{"formula": "shorted metal-ferroelectric-metal structure of Pca2_1 Hf0.5Zr0.5O2(001) with Ti-terminated TiN(111) as top and bottom electrodes", "case": "8 cation layers, ordered alloy, rock-salt TiN pseudomorphic to the film, abrupt, single domain, P = 0 for cubic fluorite, electrode metal of the first plane at the top interface substituted by Al, P pointing away from the top interface", "xc": "PBEsol on r2SCAN+rVV10 geometries", "remark": "not checked against measurements; the film became distorted at an interface", "E_z in the film (+z along the out-of-plane polarization) [MV/cm]": -2.0}